First-principles data

With GGA-PBEsol, we obtain for Ni2CoFe3P3 (Amm2) a net spin moment of 0.52 μ_B/atom. With GGA-PBEsol, we obtain for NbTaRb2O6 (Pm) a crystal density of 6.775 g/cm³, a mean distance to the closest neighbouring atom of 2.102 Å, a unit cell dimension a of 4.064 Å, a b of 4.007 Å, a lattice parameter c of 8.138 Å and a conventional unit cell angle β of 90.13 °. With r²SCAN, we obtain for NbLuO4 (P2/c) a theoretical Eg of 3.84 eV. Calculations on SnSi4Ge5 (Cm) with PET-OMat-S (machine-learned potential) yield a Voigt–Reuss–Hill shear modulus of 44.62 GPa, a Hill-averaged Young's modulus of 108.8 GPa, a ν_VRH of 0.219, a HV (empirical estimate) of 6.737 GPa, a longitudinal wave velocity of the polycrystalline aggregate of 5.412 km s⁻¹ and a speed of sound (shear waves, polycrystal) of 3.245 km s⁻¹. Calculations on a sheet of SnZrSe4 (in-plane εxx = εyy = -1%) with GGA-PBEsol yield a density of states within about 0.2 eV of the Fermi energy of 0.195 states/eV per atom, a total energy per atom referenced to zero strain of 2.145 meV per atom and an average in-plane stress σ2D (+ tensile, − compressive) of -0.760 N/m. With GGA-PBEsol, we obtain for Zr2LaNaO6 (Imm2) (+2% [010] uniaxial strain) (remark: without LO-TO splitting) a highest-frequency Γ mode without LO–TO splitting of 778 cm-1. Calculations on NiCoFe (I4mm) (at 16 GPa) with MEAM (force field) yield a volume of 10.6 Å³ per atom. Calculations on TaScSb2Cl2 (P2/m) with PBE+D3(BJ) yield a crystal density of 6.509 g/cm³, a mean distance to the closest neighbouring atom of 2.635 Å, a unit cell dimension a of 6.498 Å, a b of 3.140 Å, a lattice parameter c of 6.784 Å and a conventional unit cell angle β of 95.13 °.